First-principles data

Task: estimate the rev-vdW-DF2 result for the reaction HI* + O* → OH* + I* on Al-terminated γ-TiAl(110).
Answer: I–H distance in the transition state, breaking bond 1.71 Å, H–O distance in the transition state, forming bond 1.58 Å, ν‡ (magnitude of the imaginary frequency, fixed slab) 116 1/cm, net Bader charge of the adsorbate at the transition state -1.61 e and zero-point energy correction to the forward activation energy -0.02 eV

Task: estimate the rev-vdW-DF2 result for the reaction HI* → H* + I* on Al-terminated θ-CuAl2(001).
Answer: I–H distance in the transition state, breaking bond 1.79 Å, ν‡ (magnitude of the imaginary frequency, fixed slab) 65 1/cm, net Bader charge of the adsorbate at the transition state -0.30 e and zero-point energy correction to the forward activation energy -0.07 eV

Q: What does rev-vdW-DF2 give for the reaction HI* + O* → OH* + I* on Al/Sc-terminated Al3Sc(111)?
A: The I–H distance in the transition state, breaking bond is 1.71 Å, the H–O distance in the transition state, forming bond is 1.75 Å, the ν‡ (magnitude of the imaginary frequency, fixed slab) is 56 1/cm, the net Bader charge of the adsorbate at the transition state is -1.66 e and the zero-point energy correction to the forward activation energy is -0.01 eV.

Q: What does rev-vdW-DF2 give for Br* + HI* → I* + HBr* on W(110)?
A: The I–H distance in the transition state, breaking bond is 1.95 Å, the H–Br distance in the transition state, forming bond is 1.77 Å, the ν‡ (magnitude of the imaginary frequency, fixed slab) is 73 1/cm, the net Bader charge of the adsorbate at the transition state is -0.50 e and the zero-point energy correction to the forward activation energy is -0.05 eV.

Task: estimate the rev-vdW-DF2 result for O* + HI* → I* + OH* on Mo(321).
Answer: I–H distance in the transition state, breaking bond 1.72 Å, H–O distance in the transition state, forming bond 1.90 Å, ν‡ (magnitude of the imaginary frequency, fixed slab) 340 1/cm, net Bader charge of the adsorbate at the transition state -1.03 e and zero-point energy correction to the forward activation energy -0.01 eV

Q: What does rev-vdW-DF2 give for Cl* + HI* → I* + HCl* on Rh(111)?
A: The I–H distance in the transition state, breaking bond is 1.83 Å, the H–Cl distance in the transition state, forming bond is 1.76 Å, the ν‡ (magnitude of the imaginary frequency, fixed slab) is 297 1/cm, the net Bader charge of the adsorbate at the transition state is -0.19 e and the zero-point energy correction to the forward activation energy is -0.06 eV.

Q: What does rev-vdW-DF2 give for the reaction HI* + O* → OH* + I* on Si-terminated PtSi(011) (axes b < a < c) (remark: the surface itself rearranges)?
A: The I–H distance in the transition state, breaking bond is 1.70 Å, the H–O distance in the transition state, forming bond is 1.63 Å, the ν‡ (magnitude of the imaginary frequency, fixed slab) is 33 1/cm, the net Bader charge of the adsorbate at the transition state is -1.51 e and the zero-point energy correction to the forward activation energy is 0.00 eV.